Computed values

amorphous In-Ga-Zn-O (In:Ga:Zn = 4:1:1), In atom (bonded to 6 O at 2.09 to 2.34 Å), melt-quench model no. 4, without defects
functional: r2SCAN with semicore states
remark: such values missed their lab check, which had only other elements; a learned potential made the glass
quadrupole coupling C_Q of ¹¹⁵In: -179 MHz

a-InGaZnO4 at a low density of 4.75 g/cm³, In atom (bonded to 5 O; 3.21 Å from the defect) at interstitial H (charge -1; as H on metal; nearest metals Ga at 1.6 Å, In at 2.3 Å, Zn at 2.7 Å, Ga at 3.0 Å and Ga at 3.0 Å)
functional: r²SCAN
remark: such values missed their lab check, which had only other elements; a learned potential made the glass; usually not the lowest form at this charge; includes a lasting rearrangement of the glass
quadrupole coupling C_Q of ¹¹⁵In: -139 MHz
field-gradient asymmetry η: 0.67

amorphous In-Ga-Zn oxide (In:Ga:Zn = 3:2:1), In atom (bonded to 5 O; to 6 O without the defect; 2.59 Å from the defect) at an O vacancy (charge +2; the missing O was bonded to 4 In; nearest metals In at 2.4 Å, In at 2.6 Å, In at 2.6 Å, In at 2.7 Å and Ga at 3.8 Å)
functional: HSE06 on r2SCAN geometries
remark: such values missed their lab check, which had only other elements; a learned potential made the glass
quadrupole coupling C_Q of ¹¹⁵In: -339 MHz

amorphous In-Ga-Zn-O (In:Ga:Zn = 3:1:2), In atom (bonded to 6 O; 3.92 Å from the defect) at an O vacancy holding two H (charge 0; as two H on metals; the missing O was bonded to 2 In, 1 Ga and 1 Zn; nearest metals In at 2.1 Å, In at 2.1 Å, Ga at 2.3 Å, Zn at 2.8 Å and Ga at 3.3 Å)
functional: LAK on r2SCAN geometries
remark: such values missed their lab check, which had only other elements; a learned potential made the glass; includes a lasting rearrangement of the glass
quadrupole coupling C_Q of ¹¹⁵In: 246 MHz

amorphous In-Ga-Zn-O (In:Ga:Zn = 4:2:3), In atom (bonded to 5 O at 2.04 to 2.23 Å), melt-quench model no. 2, without defects
functional: LAK on r2SCAN geometries
remark: such values missed their lab check, which had only other elements; a learned potential made the glass
quadrupole coupling C_Q of ¹¹⁵In: -156 MHz

amorphous In-Ga-Zn-O (In:Ga:Zn = 3:1:1), In atom (bonded to 6 O at 2.10 to 2.28 Å), melt-quench model no. 1, without defects
functional: HSE06 on r2SCAN geometries
remark: such values missed their lab check, which had only other elements; a learned potential made the glass
quadrupole coupling C_Q of ¹¹⁵In: -235 MHz

amorphous In-Ga-Zn-O (In:Ga:Zn = 10:1:1), In atom (bonded to 6 O; 2.79 Å from the defect) at an O vacancy holding two H (charge +2; as one H on metal and a hydroxyl; the missing O was bonded to 4 In; nearest metals In at 2.1 Å, In at 2.2 Å, In at 2.3 Å, In at 2.3 Å and In at 3.4 Å)
functional: HSE06 on r2SCAN geometries
remark: such values missed their lab check, which had only other elements; a learned potential made the glass; the sign means little, as η is near 1
quadrupole coupling C_Q of ¹¹⁵In: 110 MHz

amorphous In-Ga-Zn-O (In:Ga:Zn = 2:1:2), In atom (bonded to 4 O; to 5 O without the defect; 2.55 Å from the defect) at an O vacancy holding two H (charge 0; as two H on metals; the missing O was bonded to 3 In and 1 Ga; nearest metals Ga at 1.9 Å, In at 2.3 Å, In at 2.6 Å, In at 2.6 Å and Ga at 3.3 Å)
functional: LAK on r2SCAN geometries
remark: such values missed their lab check, which had only other elements; a learned potential made the glass
quadrupole coupling C_Q of ¹¹⁵In: -268 MHz